{"formula": "F interstitial in amorphous In-Zn-O (In:Zn = 1:3)", "case": "site occupied as fluoride at defect charge -1, F shared by two Zn cations 2.03 and 2.07 Å away, electron chemical potential at the CBM, ½F₂ reference state", "xc": "HISS", "remark": "a learned potential made the glass; not checked against measurements; one site in one model", "E_f (q = -1) [eV]": -3.31}
{"formula": "surface-bound SiH₂ on PtSi (011) in the b < a < c axis setting, Si-terminated", "xc": "r2SCAN+rVV10//rev-vdW-DF2", "remark": "the same calculation in rev-vdW-DF2 missed its lab check", "ΔEf [SiH₄(g)/H₂(g) reference] [eV]": -0.64}
{"formula": "Mo(C2H5)Cp2Cl adsorbed on Mo(110)", "xc": "optB88-vdW//rev-vdW-DF2", "remark": "the same calculation in rev-vdW-DF2 missed its lab check; some starts fell apart, so it may be short-lived", "E_form using solid Mo and CH₄, HCl and H₂ gases as references [eV]": 7.60}
{"formula": "surface-bound CH₃CH₂CH₂CH₂ on silicon-terminated C54-TiSi₂(111)", "xc": "rev-vdW-DF2", "remark": "this method missed its lab check", "ΔEf [CH₄(g)/H₂(g) reference] [eV]": 1.99}
{"formula": "NH₂NH on Cl/Ru(0001) at an Cl precoverage of 6.9 atoms/nm²", "case": "simulation cell of 1.02 nm² in the surface plane", "xc": "rev-vdW-DF2", "remark": "this method missed its lab check on clean surfaces", "ΔEf [NH₃(g)/H₂(g) reference] [eV]": 0.78, "coverage-induced change in adsorption energy from the clean surface (positive if weaker) [eV]": 0.74}
{"formula": "Cl on O's site in amorphous In-Ga oxide (In:Ga = 1:5)", "case": "at an O site originally bonded to Ga at 1.91 Å, Ga at 2.06 Å, Ga at 2.07 Å, In at 2.33 Å, Fermi level at the conduction band minimum, against ½Cl2 and ½O2", "xc": "HSE06 (relaxed in HSE06)", "remark": "a learned potential made the glass; not checked against measurements; one site in one model; includes a lasting rearrangement of the glass", "E_f (q = +1) [eV]": 2.11, "E_f (q = -1) [eV]": 3.54}
{"formula": "Cl interstitial in amorphous In-Zn-O (In:Zn = 1:2)", "case": "at a site hosting a chloride anion at q = -1, Cl coordinated to two Zn (2.26 Å, 2.58 Å), EF = EC, ½Cl₂ reference", "xc": "DFT (r2SCAN)", "remark": "a learned potential made the glass; not checked against measurements; one site in one model; includes a lasting rearrangement of the glass", "E_f (q = -1) [eV]": -0.77}
{"formula": "H adatom on Rh(111) precovered with 11.9 F atoms per nm²", "case": "simulation cell of 1.01 nm² in the surface plane", "xc": "rev-vdW-DF2", "remark": "this method missed its lab check on clean surfaces", "E_form (ref. H₂(g)) [eV]": 0.16, "coverage-induced change in adsorption energy from the clean surface (positive if weaker) [eV]": 0.68}
{"formula": "SiH₂SiH₂ on Co/Si-terminated CoSi₂(110)", "xc": "RPBE//rev-vdW-DF2", "remark": "the same calculation in rev-vdW-DF2 missed its lab check", "ΔEf [SiH₄(g)/H₂(g) reference] [eV]": -1.14}
{"formula": "an O vacancy holding one H in amorphous InGaZnO4 (cooled at 270 K/ps)", "case": "mean over sites, Fermi level at the conduction band minimum, against ½O2 and ½H2", "xc": "HSE06 (relaxed in HSE06)", "remark": "a learned potential made the glass; not checked against measurements; some of its traps are shallow in r2SCAN, and may ionise in a larger cell", "E_f (q = -1) [eV]": 4.25}
{"formula": "F on O's site in amorphous In-Ga-Zn oxide (In:Ga:Zn = 1:2:1)", "case": "at an O site originally bonded to Ga at 1.86 Å, In at 2.06 Å, In at 2.16 Å, Fermi level at the conduction band minimum, against ½F2 and ½O2", "xc": "DFT (r2SCAN)", "remark": "a learned potential made the glass; not checked against measurements; one site in one model; may include the glass's own relaxation; the ion has left its site, so it's more like an interstitial near a neutral vacancy", "E_f (q = -1) [eV]": 0.06}
{"formula": "atomic O coadsorbed with a pre-existing Si adlayer (16.9 atoms nm⁻²) on Si-terminated tetragonal MoSi₂(112)", "case": "simulation cell of 1.24 nm² in the surface plane", "xc": "optB88-vdW//rev-vdW-DF2", "remark": "the same calculation in rev-vdW-DF2 missed its lab check on clean surfaces; the surface itself rearranges; the layer rearranges into a lower form than its reference", "ΔEf [H₂O(g)/H₂(g) reference] [eV]": -1.88, "coverage-induced change in adsorption energy from the clean surface (positive if weaker) [eV]": -0.86}
{"formula": "chlorine interstitial (Cl_i) in a-In-Ga-Zn-O with In:Ga:Zn = 1:3:6", "case": "where at net charge -1 it sits as a chloride ion forming 2.41 Å, 2.41 Å and 2.48 Å Cl–Zn bonds, electron chemical potential at the CBM, referred to (1/2)Cl₂", "xc": "HISS", "remark": "a learned potential made the glass; not checked against measurements; one site in one model; includes a lasting rearrangement of the glass", "E_f (q = -1) [eV]": -1.84}
{"formula": "tantalum–N(CH₃)₂ fragment on the Al-terminated Al₃Ta(110) surface", "xc": "rev-vdW-DF2", "remark": "this method missed its lab check", "E_form using solid Ta and CH₄, NH₃ and H₂ gases as references [eV]": 2.46}
{"formula": "CH2C adsorbed on Si-terminated ZrSi2(021) (axes c < a < b)", "xc": "RPBE//rev-vdW-DF2", "remark": "the same calculation in rev-vdW-DF2 missed its lab check", "ΔEf [CH₄(g)/H₂(g) reference] [eV]": 2.92}
{"formula": "MoO(NH₂)Cl₃ on Mo/N-terminated β-Mo₂N(001)", "xc": "RPBE//rev-vdW-DF2", "remark": "the same calculation in rev-vdW-DF2 missed its lab check", "E_f [Mo(s)/HCl(g)/NH₃(g)/H₂O(g)/H₂(g) references] [eV]": -4.82}